When the (100) facet of Hg2Zn3S4Se (space group I-4m2) (3.9 Å thick layer) is calculated with PET-OMat-S (machine-learned potential), the surface energy per unit area is 0.2 J m⁻². We ran mBEEF on the (001) facet of Ag6Al (space group C2/m) (12.6 Å thick layer) (remark: doubtful: it includes the strain energy of another functional's geometry) and found that its surface energy per unit area is 0.8 J m⁻². When the (11-20) surface of InGaAl3Sb5 (space group R3m) (8.8 Å film) is calculated with HISS (remark: doubtful: it includes the strain energy of another functional's geometry), the surface energy per unit area is 0.6 J m⁻². When the (100) facet of In2W3O12 (space group Pbcn) (13.5 Å thick layer) is calculated with SCAN+rVV10 (remark: doubtful: it includes the strain energy of another functional's geometry), the surface energy per unit area is 0.5 J m⁻². When the (010) facet of RuRh2Co2Al5 (space group Cm) (6.2 Å thick layer) is calculated with r2SCAN, the surface energy per unit area is 2.4 J m⁻². When the (100) facet of Ag3AsSe4 (space group Pmn21) (11.9 Å thick layer) is calculated with PET-OMat-S (machine-learned potential), the surface energy per unit area is 0.2 J m⁻². When the (100) facet of LaAg4Al2 (space group I4/mmm) (7.0 Å thick layer) is calculated with r2SCAN, the surface energy per unit area is 1.1 J m⁻². We ran PBEsol on the (010) surface of HfGeO4 (space group Cmmm) (13.3 Å film) and found that its surface energy per unit area is 1.2 J m⁻². When the (001) facet of Cu2InSn (space group Pmmn) (14.3 Å thick layer) is calculated with PBEsol, the surface energy per unit area is 1.0 J m⁻². We ran PET-OMat-S (machine-learned potential) on the (110) facet of Y4TaN5 (space group I4) (5.3 Å thick layer) and found that its surface energy per unit area is 1.4 J m⁻². When the (311) surface of K2Pt (space group Fm-3m) (11.3 Å film) is calculated with PET-MAD-S 1.6 (machine-learned potential), the surface energy per unit area is 0.4 J m⁻². We ran HISS on the (100) surface of Cs2NiBr5 (space group I4mm) (7.5 Å film) (remark: doubtful: it includes the strain energy of another functional's geometry) and found that its surface energy per unit area is 0.1 J m⁻². When the (101) surface of PdS (space group P42/mmc) (6.0 Å film) is calculated with r2SCAN+rVV10, the surface energy per unit area is 0.9 J m⁻². When the (100) facet of TiAg4 (space group I4/m) (9.6 Å thick layer) is calculated with HSE06 (remark: doubtful: it includes the strain energy of another functional's geometry), the surface energy per unit area is 1.5 J m⁻². We ran PBEsol on the (10-11) facet of Sc2Hf3N4 (space group P-3m1) (8.1 Å thick layer) and found that its surface energy per unit area is 2.4 J m⁻². We ran BLYP on the (001) facet of VNiGe (space group P21/m) (6.7 Å thick layer) (remark: doubtful: it includes the strain energy of another functional's geometry) and found that its surface energy per unit area is 0.6 J m⁻². We ran HSE06 on the (110) surface of NiAu2 (space group I4/mmm) (8.0 Å film) (remark: doubtful: it includes the strain energy of another functional's geometry) and found that its surface energy per unit area is 1.3 J m⁻². When the (0001) surface of hexagonal K3Bi (space group P63/mmc) (16.3 Å film) is calculated with LDA (remark: doubtful: it includes the strain energy of another functional's geometry), the surface energy per unit area is 0.3 J m⁻². We ran SG4 on the (100) surface of TiNb4 (space group C2/m) (13.4 Å film) and found that its surface energy per unit area is 2.7 J m⁻². When the (100) facet of CrRu3 (space group Pmmn) (8.4 Å thick layer) is calculated with HSE06 (remark: doubtful: it includes the strain energy of another functional's geometry), the surface energy per unit area is 2.6 J m⁻². We ran PBEsol on the (110) facet of YAgCu (space group I4mm) (12.5 Å thick layer) and found that its surface energy per unit area is 1.1 J m⁻². When the (100) facet of CdHg2Zn2Se5 (space group Imm2) (4.2 Å thick layer) is calculated with HSE06, the surface energy per unit area is 0.2 J m⁻². We ran PBEsol on the (10-10) surface of SrAu6Si (space group R-3m) (7.7 Å film) and found that its surface energy per unit area is 0.6 J m⁻². When the (100) surface of AuSnBi2 (space group Pmmn) (5.9 Å film) is calculated with HSE06 (remark: doubtful: it includes the strain energy of another functional's geometry), the surface energy per unit area is 0.4 J m⁻².